Simulation summary

- pristine Ru(0001), bis(ethylcyclopentadienyl)ruthenium adsorbed on a full inhibitor layer of butanethiol (bound by BuSH → C4H9S* + ½ H2; 5.7 per nm²), less one molecule per cell,, simulation cell cross-section 1.57 nm²: transition-state theory on rev-vdW-DF2//r2SCAN+rVV10 (remark: not checked against measurements; with estimated vibrations) log10 of the rate constant for non-dissociative desorption in s⁻¹ at 150 °C 12.3
- pristine Mo(110), HfCl4 adsorbed on a full inhibitor layer of (dimethylamino)trimethylsilane (bound by SiMe3(NMe2) → SiC5H14N* + ½ H2; 2.0 per nm²), simulation cell cross-section 1.54 nm²: transition-state theory on optB88-vdW//r2SCAN+rVV10 (remark: not checked against measurements; it binds more strongly between the inhibitors; with estimated vibrations) log10 of the rate constant for non-dissociative desorption in s⁻¹ at 150 °C 11.2, log10 of the rate constant for non-dissociative desorption in s⁻¹ at 250 °C 12.2, log10 of the rate constant for non-dissociative desorption in s⁻¹ at 350 °C 12.9
- pristine Cu(111), tetrakis(dimethylamido)zirconium adsorbed on a full inhibitor layer of butanethiol (bound by BuSH → C4H9S* + ½ H2; 6.1 per nm²), less one molecule per cell,, simulation cell cross-section 1.48 nm²: transition-state theory on optB88-vdW//r2SCAN+rVV10 (remark: not checked against measurements; with estimated vibrations) log10 of the rate constant for non-dissociative desorption in s⁻¹ at 150 °C 9.4, log10 of the rate constant for non-dissociative desorption in s⁻¹ at 250 °C 11.3, log10 of the rate constant for non-dissociative desorption in s⁻¹ at 350 °C 12.5
- amorphous Si3N4 with 4.3 NH2 and 4.3 NH per nm², carrying the product of Ru(dmbd)(CO)3 → Ru(dmbd)(CO)2* + CO, H2 adsorbed, simulation cell cross-section 1.16 nm²: transition-state theory on optB88-vdW//r2SCAN+rVV10 (remark: not checked against measurements; one patch of a glass that a learned potential made; the slab has a lower form) log10 of the rate constant for non-dissociative desorption in s⁻¹ at 150 °C 12.9, log10 of the rate constant for non-dissociative desorption in s⁻¹ at 250 °C 13.0, log10 of the rate constant for non-dissociative desorption in s⁻¹ at 350 °C 13.0, log10 of the rate constant for non-dissociative desorption in s⁻¹ at 450 °C 13.0
- amorphous SiO2 surface with an OH density of 4.1 nm⁻², tetrakis(dimethylamido)zirconium adsorbed on a full inhibitor layer of acetic acid (bound by AcOH + OH* → C2H3O2* + H2O; 3.4 per nm²), less one molecule per cell,, simulation cell cross-section 1.45 nm²: transition-state theory on ωB97M-V//r2SCAN+rVV10 (remark: not checked against measurements; one patch of a glass that a learned potential made; the slab has a lower form; with estimated vibrations) log10 of the rate constant for non-dissociative desorption in s⁻¹ at 150 °C 10.7, log10 of the rate constant for non-dissociative desorption in s⁻¹ at 250 °C 12.9
- TiN (100), bare, (2,4-dimethylpentadienyl)(ethylcyclopentadienyl)ruthenium adsorbed on a full inhibitor layer of butanal (bound by butanal → C4H7O* + ½ H2; 5.6 per nm²), simulation cell cross-section 1.78 nm²: transition-state theory on optB88-vdW//r2SCAN+rVV10 (remark: not checked against measurements; with estimated vibrations) log10 of the rate constant for non-dissociative desorption in s⁻¹ at 150 °C 10.1, log10 of the rate constant for non-dissociative desorption in s⁻¹ at 250 °C 11.8, log10 of the rate constant for non-dissociative desorption in s⁻¹ at 350 °C 12.9
- amorphous HfO2 surface with an OH density of 6.7 nm⁻², (cyclopentadienyl)tris(dimethylamido)hafnium adsorbed on a full inhibitor layer of acetylacetone (enol) (bound by Hacac + OH* → C5H7O2* + H2O; 3.3 per nm²), less one molecule per cell,, simulation cell cross-section 1.19 nm²: transition-state theory on optB88-vdW//r2SCAN+rVV10 (remark: not checked against measurements; one patch of a glass that a learned potential made; with estimated vibrations) log10 of the rate constant for non-dissociative desorption in s⁻¹ at 150 °C 8.8, log10 of the rate constant for non-dissociative desorption in s⁻¹ at 250 °C 10.8, log10 of the rate constant for non-dissociative desorption in s⁻¹ at 350 °C 12.1
- bare W(110), HfCl4 adsorbed on a full inhibitor layer of ethanol (bound by EtOH → C2H5O* + ½ H2; 6.7 per nm²), 1.48 nm² cell: transition-state theory on optB88-vdW//r2SCAN+rVV10 (remark: not checked against measurements; with estimated vibrations) log10 of the rate constant for non-dissociative desorption in s⁻¹ at 150 °C 11.2, log10 of the rate constant for non-dissociative desorption in s⁻¹ at 250 °C 12.3, log10 of the rate constant for non-dissociative desorption in s⁻¹ at 350 °C 12.9
- amorphous Al2O3 with 7.2 OH per nm², bis(ethylbenzene)molybdenum adsorbed on a full inhibitor layer of aniline (bound by aniline + OH* → C6H6N* + H2O; 4.5 per nm²), 1.11 nm² cell: transition-state theory on rev-vdW-DF2//r2SCAN+rVV10 (remark: not checked against measurements; crowded by its periodic images; one patch of a glass that a learned potential made; the slab has a lower form; with estimated vibrations) log10 of the rate constant for non-dissociative desorption in s⁻¹ at 150 °C 11.9
- 4H-SiC(0001):H (one Si–H bond per topmost Si), Mo(CO)6 adsorbed, simulation cell cross-section 0.98 nm²: transition-state theory on HSE06-D3(BJ)//r2SCAN+rVV10 (remark: not checked against measurements; on the hexagonally stacked one of this polytype's two terraces) log10 of the rate constant for non-dissociative desorption in s⁻¹ at 150 °C 12.6
- silicon (100) surface, 2×1 dimer reconstruction, with one chlorine atom on each dimer atom, tricarbonyl(2,3-dimethylbutadiene)ruthenium adsorbed, simulation cell cross-section 1.18 nm²: transition-state theory on HSE06-D3(BJ)//r2SCAN+rVV10 (remark: not checked against measurements) log10 of the rate constant for non-dissociative desorption in s⁻¹ at 150 °C 12.4